- amorphous oxide with a metal composition of In:Ga:Zn = 3:2:1, O atom (bonded to 2 In and 2 Ga; 2.51 Å from the defect) at an O vacancy holding one H (charge -1; as H on metal; the missing O was bonded to 2 In and 2 Ga; nearest metals Ga at 1.7 Å, Ga at 1.9 Å, In at 2.9 Å, In at 3.4 Å and In at 3.4 Å): LAK on r2SCAN geometries (remark: such values missed their lab check; a learned potential made the glass; it may ionize in a larger cell; metals trap two of the electrons, and in HSE06 such forms are almost never as stable as charge +1; includes a lasting rearrangement of the glass) quadrupole coupling C_Q of ¹⁷O 3.11 MHz